DFT results

At the mTASK level, Ta4VN5 (P-6m2) shows a mean density of states in a window of roughly ±0.4 eV centred on E_F of 0.060 states/eV per atom. According to r2SCAN, Br on the S site (site 4 of 6) in S3SeSnZr (Cm) (8.33% Br substitution) has a mean density of states in a window of roughly ±0.4 eV centred on E_F of 0.127 states/eV per atom. According to PBEsol, C2TaV (P3) has a mean density of states in a window of roughly ±0.4 eV centred on E_F of 0.501 states/eV per atom. At the HSE06 level, a neutral missing Al atom (site 4 of 4) in Al4MoNbPt2 (Pmm2) (supercell of 32 atoms) shows a mean density of states in a window of roughly ±0.4 eV centred on E_F of 0.461 states/eV per atom. At the LDA level, Ca2GaGeIr2 (P4mm) shows a mean density of states in a window of roughly ±0.4 eV centred on E_F of 0.446 states/eV per atom. According to r2SCAN, Ge on the Ga site (site 3 of 3) in Al3Ba2Ga4Mg (C222) (1-in-12 replacement) has a mean density of states in a window of roughly ±0.4 eV centred on E_F of 0.270 states/eV per atom. At the r2SCAN+rVV10 level, a neutral Mn vacancy in MnPd6In (P4/mmm) (32-atom cell) shows a mean density of states in a window of roughly ±0.4 eV centred on E_F of 0.803 states/eV per atom, a spin polarisation near the Fermi level of -8.85 %, a M_tot per cell of 15.31 Bohr magnetons and a largest atomic spin magnetic moment of 4.217 Bohr magnetons. According to PBEsol, Ag2STe2 (C2/m) has a mean density of states in a window of roughly ±0.4 eV centred on E_F of 0.391 states/eV per atom. According to HSE06, a neutral Ti vacancy (14-fold site) in Ti3IrO (I4/mcm) (30-atom cell) has a mean density of states in a window of roughly ±0.4 eV centred on E_F of 0.425 states/eV per atom. At the PBEsol level, BiIn3Sn (P-1) shows a mean density of states in a window of roughly ±0.4 eV centred on E_F of 0.469 states/eV per atom. At the r2SCAN+rVV10 level, Zn on the Ni site (5-fold site) in Ni2Si3Ti (I4/mmm) (1-in-16 replacement) shows a mean density of states in a window of roughly ±0.4 eV centred on E_F of 0.429 states/eV per atom. At the LDA level, Al2Pd7Sr3 (R-3m) shows a mean density of states in a window of roughly ±0.4 eV centred on E_F of 0.384 states/eV per atom. At the rVV10 level, As on the S site in Hf2SSe5Ti (P3m1) (1-in-4 replacement) shows a mean density of states in a window of roughly ±0.4 eV centred on E_F of 0.267 states/eV per atom. At the HSE12s level, Hf3Ir6ScY2 (Immm) shows a mean density of states in a window of roughly ±0.4 eV centred on E_F of 0.372 states/eV per atom and an energy relative to the composition-weighted average of ScHfIr2 and YHfIr2 in their I4/mmm forms of 1.913 meV/atom. According to AM05, Co substituting for Ni in MgNi2 (Fd-3m) (1 in 16) has a mean density of states in a window of roughly ±0.4 eV centred on E_F of 0.912 states/eV per atom, a spin polarisation near the Fermi level of -8.10 % and a largest atomic spin magnetic moment of 1.084 Bohr magnetons. At the SG4 level, As on the Si site (site 1 of 2) in Hf5Si4 (P41212) (1-in-16 replacement) shows a mean density of states in a window of roughly ±0.4 eV centred on E_F of 0.489 states/eV per atom. According to r2SCAN+SOC, Zr6NO (R-3) has a mean density of states in a window of roughly ±0.4 eV centred on E_F of 0.636 states/eV per atom. According to r2SCAN+rVV10, Al on the Zn site (site 4 of 5) in PtSr2Zn7 (C222) (1-in-21 replacement) has a mean density of states in a window of roughly ±0.4 eV centred on E_F of 0.429 states/eV per atom. According to r2SCAN, neutral interstitial Ag in Ag6SrZn6 (C2/m) (supercell of 26 atoms) has a mean density of states in a window of roughly ±0.4 eV centred on E_F of 0.294 states/eV per atom. At the HSE06 level, Al3Cu2Ir2Ru3 (P-1) shows a mean density of states in a window of roughly ±0.4 eV centred on E_F of 0.615 states/eV per atom. At the PBEsol level, W on the Ti site (site 3 of 3) in C5HfNbTi3 (R3m) (1-in-12 replacement) shows a mean density of states in a window of roughly ±0.4 eV centred on E_F of 0.254 states/eV per atom. At the HSE06 level, neutral N in an interstitial position in As3GeTe3Y8 (R-3m) (supercell of 30 atoms) shows a mean density of states in a window of roughly ±0.4 eV centred on E_F of 0.281 states/eV per atom. According to r2SCAN, a neutral missing Pt atom (next to 2 Pd, 8 Pt and 2 V) in PdPt6V (P4/mmm) (supercell of 32 atoms) has a mean density of states in a window of roughly ±0.4 eV centred on E_F of 0.943 states/eV per atom. At the MS1 level, Ir2V5Zr (P-4m2) shows a mean density of states in a window of roughly ±0.4 eV centred on E_F of 0.738 states/eV per atom. At the HSE06 level, a neutral missing Mg atom in ordered Ba1.5Ca0.5Mg (P4/mmm) (supercell of 24 atoms) shows a mean density of states in a window of roughly ±0.4 eV centred on E_F of 1.001 states/eV per atom. At the PBEsol level, Cd on the In site in In2Sc3Te6 (C2/m) (1-in-6 replacement) shows a mean density of states in a window of roughly ±0.4 eV centred on E_F of 0.261 states/eV per atom. According to HSE06, a neutral missing Sb atom (4-fold site) in BaPt2Sb2 (C2/m) (supercell of 40 atoms) has a mean density of states in a window of roughly ±0.4 eV centred on E_F of 0.388 states/eV per atom. At the HSE06 level, Co6CuTi5 (Immm) shows a mean density of states in a window of roughly ±0.4 eV centred on E_F of 0.425 states/eV per atom. According to r2SCAN, W on the Zr site in InNZr2 (P63/mmc) (6.25% W substitution) has a mean density of states in a window of roughly ±0.4 eV centred on E_F of 0.404 states/eV per atom. At the HISS level, C substituting for N in ZrNb2N3 (R32) (4.17% C) shows a mean density of states in a window of roughly ±0.4 eV centred on E_F of 0.256 states/eV per atom. According to r2SCAN, neutral antisite B on the C sublattice in BCCoLa (P4/nmm) (supercell of 32 atoms) has a mean density of states in a window of roughly ±0.4 eV centred on E_F of 0.677 states/eV per atom, a M_tot per cell of 0.000 Bohr magnetons and a largest atomic spin magnetic moment of 0.000 Bohr magnetons. According to r2SCAN, Ta substituting for Sc (next to 6 S) in Sc3GeS2 (P-3m1) (8.33% Ta) has a mean density of states in a window of roughly ±0.4 eV centred on E_F of 0.386 states/eV per atom.